Within r²SCAN, TaMg$_{2}$N$_{3}$ (C2/m) is found to have a computed band gap of 1.54 eV.

ZnBa$_{2}$O$_{2}$Cl$_{2}$ (C2/m) (with the lattice vectors of Sr$_{2}$ZnO$_{2}$Cl$_{2}$) was studied in HSE06 (remark: doubtful: two programs disagree under PBEsol), where its computed band gap equals 5.75 eV.